Compound	Space group	Functional	Result
trigonal Rb3Sb2I6Cl3	No. 164	r²SCAN+rVV10	average net Bader charge per Rb atom 0.88 e; average net Bader charge per Sb atom 1.23 e; average net Bader charge per I atom -0.49 e; average net Bader charge per Cl atom -0.73 e
Ni2Ir	I4/mmm	DFT-r2SCAN	average net Bader charge per Ni atom 0.15 e; average net Bader charge per Ir atom -0.31 e
orthorhombic InSc6S4	No. 63	DFT-r2SCAN	average net Bader charge per Sc atom 1.45 e; average net Bader charge per In atom -1.99 e; average net Bader charge per S atom -1.67 e
orthorhombic Pt2Pd3Ca8	No. 65	DFT-r2SCAN	average net Bader charge per Ca atom 1.28 e; average net Bader charge per Pd atom -1.81 e; average net Bader charge per Pt atom -2.42 e
monoclinic palladium trichloride	No. 15	DFT-r2SCAN	average net Bader charge per Pd atom 0.91 e; average net Bader charge per Cl atom -0.30 e
Li8Pb3	R-3m	DFT-r2SCAN	average net Bader charge per Li atom 0.85 e; average net Bader charge per Pb atom -2.27 e
tetragonal Rh12NiMn3	No. 123	DFT-r2SCAN	average net Bader charge per Mn atom 0.92 e; average net Bader charge per Ni atom 0.28 e; average net Bader charge per Rh atom -0.25 e
ZrTi4N	C2/c	DFT-r2SCAN	average net Bader charge per Zr atom -0.36 e; average net Bader charge per Ti atom 0.59 e; average net Bader charge per N atom -2.02 e
hexagonal Al3CoHf3Si2	No. 189	DFT-r2SCAN	average net Bader charge per Hf atom 1.39 e; average net Bader charge per Co atom -3.47 e; average net Bader charge per Al atom 1.45 e; average net Bader charge per Si atom -2.52 e
Sr4SbI5	C2/m	r²SCAN+rVV10	average net Bader charge per Sr atom 1.50 e; average net Bader charge per Sb atom -1.99 e; average net Bader charge per I atom -0.80 e
orthorhombic Al2PdY	No. 63	DFT-r2SCAN	average net Bader charge per Y atom 1.63 e; average net Bader charge per Pd atom -3.15 e; average net Bader charge per Al atom 0.76 e
cubic Os4Zr11	No. 225	DFT-r2SCAN	average net Bader charge per Zr atom 1.10 e; average net Bader charge per Os atom -3.01 e